DFT results

Ca₆Al₂C [C2/m] by PBEsol => density ρ 2.013 g/cm³, average nearest-neighbor distance 2.651 Å, length of lattice vector a 12.29 Å, lattice parameter b 7.098 Å, cell parameter along the c axis 7.098 Å, lattice angle β of the conventional cell 125.3 deg
Rh₂SnPb₃ [Pn3̄m] by r²SCAN => density ρ 11.16 g/cm³, average nearest-neighbor distance 2.838 Å, length of lattice vector a 6.554 Å, average bond length from Sn to its 4 closest atoms 2.838 Å, average bond length from Pb to its 4 closest atoms 2.838 Å
BaCu₂GaGe [I4̄m2] by PBEsol => density ρ 6.844 g/cm³, average nearest-neighbor distance 2.676 Å, length of lattice vector a 4.315 Å, cell parameter along the c axis 10.60 Å, average distance from the Cu site to its 5 nearest neighbors 2.555 Å
TiRuIrAl [F4̄3m] by r²SCAN => density ρ 10.98 g/cm³, average nearest-neighbor distance 2.624 Å, average bond length from Ir to its 8 closest atoms 2.624 Å
Hf₇Ir [I4/mmm] by r²SCAN => density ρ 14.55 g/cm³, average nearest-neighbor distance 2.925 Å, length of lattice vector a 4.849 Å, cell parameter along the c axis 13.99 Å, average distance from the Hf site to its 8 nearest neighbors 3.007 Å
CaRhNiSn₂ [I4̄m2] by r²SCAN => density ρ 6.941 g/cm³, average nearest-neighbor distance 2.720 Å, length of lattice vector a 4.320 Å, cell parameter along the c axis 11.26 Å, average distance from the Sn site to its 5 nearest neighbors 2.624 Å
HfV₅Sn₂ [P4̄m2] by r²SCAN => density ρ 8.631 g/cm³, average nearest-neighbor distance 2.500 Å, length of lattice vector a 5.103 Å, cell parameter along the c axis 4.954 Å, average distance from the Hf site to its 2 nearest neighbors 2.477 Å
Hf₃PtS₃Se₅ [P3m1] by r2SCAN+rVV10 => density ρ 7.293 g/cm³, average nearest-neighbor distance 2.569 Å, length of lattice vector a 3.686 Å, average distance from the Hf site to its 6 nearest neighbors 2.621 Å
ZrSn [Cmcm] by r²SCAN => density ρ 7.537 g/cm³, average nearest-neighbor distance 2.889 Å, length of lattice vector a 4.085 Å, lattice parameter b 10.74 Å, cell parameter along the c axis 4.218 Å, average distance from the Sn site to its 9 nearest neighbors 3.016 Å
CaIrRuSi₂ [I4̄m2] by r²SCAN => density ρ 7.710 g/cm³, average nearest-neighbor distance 2.538 Å, length of lattice vector a 4.143 Å, cell parameter along the c axis 9.777 Å, average distance from the Si site to its 5 nearest neighbors 2.413 Å
Mg2LaAgF8 [I4/mmm] by r²SCAN => density ρ 4.885 g/cm³, average nearest-neighbor distance 2.244 Å, length of lattice vector a 5.208 Å, cell parameter along the c axis 11.21 Å, average distance from the Mg site to its 8 nearest neighbors 2.206 Å
KAgF₂ [P6₃/mmc] by r²SCAN => density ρ 4.681 g/cm³, average nearest-neighbor distance 2.524 Å, length of lattice vector a 3.521 Å, cell parameter along the c axis 12.22 Å, average distance from the K site to its 6 nearest neighbors 2.583 Å
HfPtCuZn [F4̄3m] by r²SCAN => density ρ 13.49 g/cm³, average nearest-neighbor distance 2.718 Å, length of lattice vector a 6.277 Å, average distance from the Hf site to its 8 nearest neighbors 2.718 Å
CuGa3P2Te2 [P-4m2] by HSE06 => density ρ 5.154 g/cm³, average nearest-neighbor distance 2.460 Å, length of lattice vector a 4.033 Å, cell parameter along the c axis 11.68 Å, average distance from the Te site to its 4 nearest neighbors 2.579 Å
LaRhAl4Si2 [P4/mmm] by r²SCAN => density ρ 4.645 g/cm³, average nearest-neighbor distance 2.550 Å, length of lattice vector a 4.254 Å, cell parameter along the c axis 8.017 Å, average distance from the La site to its 16 nearest neighbors 3.319 Å
PtGe [P3m1] by r²SCAN => density ρ 11.91 g/cm³, average nearest-neighbor distance 2.453 Å, length of lattice vector a 4.198 Å, cell parameter along the c axis 7.340 Å, average distance from the Pt site to its 4 nearest neighbors 2.525 Å